Simulation summary

Co3Ir [Pmmn] by r²SCAN → size of the spin moment per cobalt atom with spin-orbit interaction included 2.01 μB, size of the spin moment per iridium atom with spin-orbit interaction included 0.81 μB, total m<sub>s</sub> (with SOC) 6.44 μB per formula unit
Tl2Pb3USe6 [C2/m] by r2SCAN+rVV10 → size of the spin moment per uranium atom with spin-orbit interaction included 1.88 μB
trigonal AsN<sub>2</sub>U<sub>2</sub> [No. 164] by r²SCAN → size of the spin moment per uranium atom with spin-orbit interaction included 1.15 μB, size of the spin moment per arsenic atom with spin-orbit interaction included 0.12 μB, total m<sub>s</sub> (with SOC) 2.73 μB per formula unit
tetragonal Fe<sub>2</sub>Pt<sub>3</sub>Cu intermetallic [No. 123] by r²SCAN → size of the spin moment per iron atom with spin-orbit interaction included 3.30 μB, total m<sub>s</sub> (with SOC) 7.31 μB per formula unit
rhombohedral americium zirconium oxide (Am<sub>4</sub>ZrO<sub>10</sub>) [No. 166] by r²SCAN → size of the spin moment per americium atom with spin-orbit interaction included 4.61 μB, total m<sub>s</sub> (with SOC) 19.35 μB per formula unit
BiCrO3 [Pnma] by r2SCAN+U → size of the spin moment per chromium atom with spin-orbit interaction included 2.41 μB
double perovskite IrO<sub>6</sub>Sr<sub>2</sub>Y [No. 225] by r²SCAN → size of the spin moment per iridium atom with spin-orbit interaction included 0.72 μB, total m<sub>s</sub> (with SOC) 1.69 μB per formula unit
orthorhombic O<sub>5</sub>Sb<sub>2</sub>V [No. 62] by r2SCAN+U → size of the spin moment per vanadium atom with spin-orbit interaction included 0.69 μB
tetragonal ScZr<sub>2</sub>Sn<sub>2</sub> intermetallic [No. 127] by r²SCAN → size of the spin moment per zirconium atom with spin-orbit interaction included 0.22 μB
PuClF2 [Cmcm] by r²SCAN → size of the spin moment per plutonium atom with spin-orbit interaction included 4.35 μB, total m<sub>s</sub> (with SOC) 4.86 μB per formula unit
hexagonal Fe<sub>3</sub>RhIr<sub>3</sub> intermetallic [No. 176] by r²SCAN → size of the spin moment per iron atom with spin-orbit interaction included 3.15 μB
tetragonal Mn<sub>2</sub>TaGa intermetallic [No. 123] by r²SCAN → size of the spin moment per manganese atom with spin-orbit interaction included 3.05 μB, size of the spin moment per tantalum atom with spin-orbit interaction included 0.74 μB
tetragonal GdIr<sub>2</sub>LaO<sub>2</sub>P<sub>2</sub> [No. 99] by r²SCAN → size of the spin moment per gadolinium atom with spin-orbit interaction included 6.82 μB
monoclinic gold indium plutonium oxide (AuIn<sub>2</sub>PuO<sub>8</sub>) [No. 12] by r2SCAN+U → size of the spin moment per plutonium atom with spin-orbit interaction included 0.99 μB
Co3AuSb12 [R-3] by r2SCAN+rVV10 → size of the spin moment per cobalt atom with spin-orbit interaction included 0.40 μB, total m<sub>s</sub> (with SOC) 1.14 μB per formula unit
rhombohedral bismuth americium oxide (Bi<sub>6</sub>AmO<sub>12</sub>) [No. 148] by r²SCAN → size of the spin moment per americium atom with spin-orbit interaction included 3.20 μB, total m<sub>s</sub> (with SOC) 2.88 μB per formula unit